Computed values

Within HISS + one-dimensional multiphonon theory with HSE06 coupling, a Mo_{Hf} center in monoclinic HfO2 (P2_1/c) (net spin 2 μB at charge -2 and 1 μB at charge -3) (remark: one charge is never the lowest (negative U); the carrier changes its orbital on the way; one charge would lose its carrier to a band; from an extrapolated curve; such values missed their lab check badly, and real capture can be far faster) is found to have a direct multiphonon-emission cross section for conduction-band electron capture at 300 K, q = -2 of 2.4e-24 cm².